Gd₃CsNa₂S₆ (C2/m, No. 12)
functional: AM05+U
largest spin moment on one atom: 6.880 μB

Sc₃SeO₂ (Immm, No. 71)
functional: MACE-MPA-0 (machine-learned potential)
lowest optical phonon at the zone centre (negative if imaginary): -164.9 cm⁻¹

MoVS₂Se₂ (P3m1, No. 156)
functional: DFT (r2SCAN)
net moment: 0.16 μB/atom

TiPtNiZn (I4̄m2, No. 119)
functional: SevenNet-0 (machine-learned potential)
remark: doubtful: it relaxed to a cell whose proportions differ from the given one's by over 8%
bulk modulus: 161 GPa

InGa₃NAs₃ (Amm2, No. 38)
functional: SevenNet-0 (machine-learned potential)
energy of formation: -0.08 eV/atom

NbTiSi (P6̄2m, No. 189)
functional: DFT (PBEsol)
elastic constant C33: 261.1 GPa
elastic constant C44: 111.4 GPa
Poisson's ratio (Hill average): 0.278
longitudinal speed of sound in a polycrystal: 7.133 km/s
transverse speed of sound in a polycrystal: 3.956 km/s
elastic Debye temperature: 525.9 K

TaRu2Co (P4/mmm)
functional: PET-OMat-S (machine-learned potential)
bulk modulus: 244 GPa

CaLaCoGa (F4̄3m, No. 216)
functional: rSCAN
remark: not the ground state
net moment: 0.32 μB/atom